Ta2W3S5Se5 (space group Cm) was studied in r²SCAN+D3(BJ), where its lattice constant a equals 12.77 Å, its lattice constant b equals 3.297 Å and its lattice constant c equals 14.85 Å. Within PET-OMat-S (machine-learned potential), the neutral H interstitial in ordered In0.5Ga0.5P0.75As0.25 (space group R3m) (pure-element reservoirs, 48-atom supercell) is found to have a defect formation energy of 0.84 eV. Within hybrid DFT (HSE06), hexagonal YGaO3 (space group P63cm) (remark: doubtful: it includes the strain energy of another functional's geometry) is found to have an energy of formation of -2.91 eV per atom. A neutral Hg antisite on the Te site (site 1 of 6) in ordered Mg0.25Cd0.625Hg0.125Te (space group Cm) (supercell of 32 atoms) was studied in M06-SX (remark: doubtful: the k-points may have missed a band edge, or a crossing of bands), where its theoretical widest gap near the Fermi level equals 0.315 eV and its theoretical gap between filled and empty levels equals 0.315 eV. La2RuAlO6 (space group R-3) was studied in DFT (r2SCAN), where its net moment equals 0.10 μB per atom. Neutral interstitial F in CuF3 (space group Im-3) (supercell size: 32 atoms, chemical potential limit: F-rich) was studied in DFT (r2SCAN) (remark: doubtful: the cells may differ in a second way, such as a distortion that only some of them made, so their differences needn't come from the stated change), where its defect formation energy equals 1.77 eV. ordered MgGa0.5In1.5O4 (space group R3m) was studied in MACE-MPA-0 (machine-learned potential), where its elastic constant C44 equals 55.70 GPa, its highest zone-centre vibration of the computed cell equals 602.9 cm⁻¹, its Poisson's ratio (Hill average) equals 0.301, its longitudinal speed of sound in a polycrystal equals 6.174 km/s, its transverse speed of sound in a polycrystal equals 3.295 km/s and its elastic Debye temperature equals 472.9 K. Within r²SCAN+D3(BJ), a neutral S antisite on the Sn site (site 1 of 3) in TiSn3NbS10 (space group P3m1) (pure-element reservoirs, 45-atom supercell) is found to have a defect formation energy of 3.05 eV. Within PET-OMat-S (machine-learned potential), AgAu2Sn (space group Cmc2_1) is found to have a highest zone-centre vibration of the computed cell of 137.8 cm⁻¹. Within r²SCAN+D3(BJ), SrZrSe3 (space group Pnma) (remark: doubtful: it includes the strain energy of another functional's geometry) is found to have an energy of formation of -1.91 eV per atom. ordered Sc2Hf1.5Zr1.5Co2 (space group P-1) was studied in PET-OMat-S (machine-learned potential), where its energy of formation equals -0.24 eV per atom. Ta3W4 (space group I4/mmm) was studied in EAM (force field) (remark: without LO-TO splitting), where its top optical phonon equals 176 cm⁻¹. Within DFT (PBEsol), the (1 1 0) face of zircon-type NdCrO4 (5.1 Å thin film) is found to have a theoretical band gap of 0.00 eV. U4CoPt3Sn2 (space group Amm2) was studied in SevenNet-0 (machine-learned potential), where its volume equals 21.2 Å³ per atom. Sn substituting for Ge in Si3C2Ge (space group P2) (1 in 4) was studied in DFT (PBEsol), where its density of states within about 0.4 eV of the Fermi level equals 0.123 states/eV per atom. Within DFT (PBEsol), W substituting for Pt in VPt3 (space group Pm-3m) (1 in 24) is found to have a density of states within about 0.4 eV of the Fermi level of 1.042 states/eV per atom, a spin polarisation near the Fermi level of 53.06 % and a largest spin moment on one atom of 1.417 μB. The (1 0 1) face of Sc5Co4Cu (space group P4/mmm) (12.0 Å thin film) was studied in hybrid DFT (HSE06), where its density of states within about 0.2 eV of the Fermi level equals 0.311 states/eV per atom. The (0 0 1) face of YWN2 (space group Pnma) (5.2 Å thin film) was studied in DFT (r2SCAN), where its mean distance to the nearest neighbour equals 2.074 Å, its distance between the film's outermost nuclei equals 4.860 Å and its shortest distance between two atoms equals 1.927 Å. FeCo2Ge2 (space group Pmma) was studied in DFT (PBEsol), where its energy of formation equals -0.22 eV per atom. A neutral vacancy on the W sublattice (site 1 of 2) in ordered Hf0.5Ti0.5WO4 (space group Imm2) (supercell of 36 atoms) was studied in TM, where its density of states within about 0.4 eV of the Fermi level equals 0.343 states/eV per atom. Within DFT (PBEsol), a neutral In vacancy in LiCuIn2Se4 (space group I-42m) (32-atom cell) (remark: doubtful) is found to have a net spin moment of the cell of 0.132 μB and a largest spin moment on one atom of 0.014 μB. Within DFT (r2SCAN), the (0 0 1) face of Pd2Ni (space group Immm) (12.2 Å thin film) is found to have a mean distance to the nearest neighbour of 2.621 Å, a distance between the film's outermost nuclei of 10.88 Å and a shortest distance between two atoms of 2.612 Å. Within DFT (r2SCAN), the (1 0 0) face of La2NiAl4Ge2 (space group I4/mmm) (6.3 Å thin film) is found to have a work function of 3.61 eV. Within DFT (PBEsol), CsRbInBr5 (space group Pmmm) is found to have an energy of formation of -1.47 eV per atom.